Li₂SnTeO₆ (Pnn2)
functional: r2SCAN
spontaneous polarisation: 49.2 μC/cm²
switching barrier upper bound: 103 meV/atom
polar well depth upper bound: 103 meV/atom
ideal switching field upper bound: 46.9 MV/cm
non-polar reference's energy above the crystal: 103 meV/atom

Ba5In4Te4Se7 (Imm2)
functional: r2SCAN+rVV10
spontaneous polarisation: 15.9 μC/cm²
switching barrier upper bound: 128 meV/atom
polar well depth upper bound: 128 meV/atom
ideal switching field upper bound: 64.5 MV/cm
non-polar reference's energy above the crystal: 128 meV/atom

TiVO₄ (Pmn2₁)
functional: r2SCAN+U
spontaneous polarisation: 8.9 μC/cm²
switching barrier upper bound: 16.6 meV/atom

BaIr2F12 (P-1)
functional: r2SCAN+rVV10
spontaneous polarisation: 0.0 μC/cm²

GeTaF₇ (P2₁)
functional: r2SCAN+rVV10
spontaneous polarisation: 22.0 μC/cm²
switching barrier upper bound: 4.6 meV/atom
polar well depth upper bound: 4.6 meV/atom
ideal switching field upper bound: 3.9 MV/cm
non-polar reference's energy above the crystal: 4.6 meV/atom

Cd₂ZnSe₂S (Cmc2₁)
functional: r2SCAN+rVV10
spontaneous polarisation: 52.4 μC/cm²
switching barrier upper bound: 120 meV/atom
polar well depth upper bound: 120 meV/atom
ideal switching field upper bound: 26.5 MV/cm
non-polar reference's energy above the crystal: 120 meV/atom